Simulation summary

Task: estimate the mBEEF result for Br substituting for S (next to 1 Hf, 1 Sn and 1 Zr) in HfZrSn2S8 (C2/m) (1 in 32) (remark: doubtful: it includes the strain energy of another functional's geometry).
Answer: energy of substitution -0.6 eV

Task: estimate the DFT-PBEsol result for LaAc (P4/mmm).
Answer: DOS within ~0.4 eV of E_F 1.579 states/eV per atom, G_VRH 20.76 GPa, isotropic Young's modulus in the Voigt–Reuss–Hill (VRH) scheme 49.78 GPa, polycrystalline Poisson's ratio ν (Hill average) 0.199, longitudinal sound velocity v_l (polycrystalline) 2.619 km s⁻¹ and polycrystalline transverse sound velocity 1.606 km s⁻¹

Task: estimate the DFT-r2SCAN result for Pb3GeO8 (P2).
Answer: incompressibility 154 GPa

Task: estimate the DFT-PBEsol result for Zr2Ru2Ir3Rh (Fmmm).
Answer: formation energy from the elements -0.5 eV per atom